{"formula": "Br5 H1 Tl2 V2", "sg": "No. 12", "xc": "r²SCAN+U+rVV10", "ΔHf [eV/atom]": -0.90}
{"formula": "BaMnCuP2", "sg": "P42/mmc", "xc": "r²SCAN", "ΔHf [eV/atom]": -0.85}
{"formula": "Bi1 Br5 Cs1 Tl1", "sg": "No. 46", "xc": "r²SCAN+rVV10", "ΔHf [eV/atom]": -1.19}
{"formula": "Eu3 N1 Sn1", "sg": "No. 221", "xc": "r²SCAN", "ΔHf [eV/atom]": -1.02}
{"formula": "Y2CoN3", "sg": "Immm", "xc": "r²SCAN", "ΔHf [eV/atom]": -1.26}
{"formula": "Cd4 La3 Mg4", "sg": "No. 166", "xc": "r²SCAN", "ΔHf [eV/atom]": -0.29}
{"formula": "B6 Ta1 Zr3", "sg": "No. 38", "xc": "PBE", "ΔHf [eV/atom]": -0.90}
{"formula": "Ba1 Ca1 P2 S6", "sg": "No. 4", "xc": "PBE", "ΔHf [eV/atom]": -1.13}